First-principles data

r2SCAN meta-GGA run on NiSi (Pnma), MnP-type structure, axes b < a < c, in biaxial tension in (001), equal strains in the plane, free along its normal finished: d(Ni–Ni) of the most stretched bond at a biaxial strain of 9% = 2.868 Å, d(Ni–Ni) of the most stretched bond at a biaxial strain of 10% = 2.894 Å, d(Ni–Ni) of the most stretched bond at a biaxial strain of 11.2% = 2.927 Å, d(Ni–Ni) of the most stretched bond at a biaxial strain of 11.7% = 2.944 Å, d(Ni–Ni) of the most stretched bond at a biaxial strain of 12% = 2.954 Å, d(Ni–Ni) of the most stretched bond at a biaxial strain of 12.5% = 2.973 Å